Computed values

Task: estimate the HSE06-D3(BJ)//r²SCAN+rVV10 result for the reaction O-H* + Hf(MeCp)2Me(OMe) → O-Hf(MeCp)2Me* + MeOH (Hf(MeCp)2Me(OMe) = methoxo(methyl)bis(methylcyclopentadienyl)hafnium) on dried a-SiO2 with strained, exposed Si sites and 1.4 free OH/nm² (lateral cell area: 1.45 nm²) (remark: not checked against measurements; one patch of a glass that a learned potential made; the slab has a lower form).
Answer: reaction energy (from the separated reactants to the separated products) -1.12 eV

Task: estimate the ωB97M-V//r²SCAN+rVV10 result for the reaction [C6H6N]* + GaMe3 → Me* + [C6H6N]GaMe2 (GaMe3 = trimethylgallium) at a full inhibitor layer of aniline (bound by aniline + OH* → C6H6N* + H2O; 4.2 per nm²), less one molecule per cell, on a-HfO2 (6.7 OH/nm²) (lateral cell area: 1.19 nm²) (remark: not checked against measurements; from a constrained structure, not a true saddle; one patch of a glass that a learned potential made; the products lie above the transition state).
Answer: transition-state energy (relative to the separated reactants) 0.28 eV

Task: estimate the optB88-vdW//r²SCAN+rVV10 result for the reaction [C4H9S]* + SiH2(NEt2)2 → NEt2* + [C4H9S]SiH2(NEt2) (SiH2(NEt2)2 = bis(diethylamino)silane) at a full inhibitor layer of butanethiol (bound by BuSH → C4H9S* + ½ H2; 6.1 per nm²), less one molecule per cell, on bare W(110) slab (lateral cell area: 1.48 nm²) (remark: not checked against measurements; from a constrained structure, not a true saddle; the reference layer relaxed to a lower form).
Answer: transition-state energy (relative to the separated reactants) 3.77 eV and activation barrier (from the adsorbed state) 4.63 eV

Q: What does transition-state theory on optB88-vdW//r²SCAN+rVV10 give for bis(cyclopentadienyl)nickel adsorbed on a full inhibitor layer of aniline (bound by aniline → C6H6N* + ½ H2; 1.9 per nm²) on bare Ru(0001) (1.57 nm² cell, gas at 10 Pa) (remark: not checked against measurements; with estimated vibrations)?
A: The log10 of the equilibrium fractional coverage by the intact molecule, ignoring reactions (250 °C) is -4.4.

Q: What does r²SCAN+rVV10 give for the reaction Ru(acac)2(CO)2 → C12H13O6Ru* + H* (by C-H scission, with the H going to the surface's N; Ru(acac)2(CO)2 = bis(acetylacetonato)dicarbonylruthenium) at a full inhibitor layer of aniline (bound by aniline → C6H6N* + ½ H2; 4.5 per nm²), less one molecule per cell, on bare TiN(100) surface (lateral cell area: 1.78 nm²) (remark: an unconfirmed saddle)?
A: The reacting H-N distance at the transition state is 1.20 Å, the reacting C-H distance at the transition state is 1.52 Å and the reacting C-Ti distance at the transition state is 2.24 Å.